| formula | symmetry | case | method | calculated band gap [eV] |
|---|---|---|---|---|
| Ba2HfPbO6 | P4/mmm | -1.2% uniaxial strain along [001] | RPBE | 0.74 |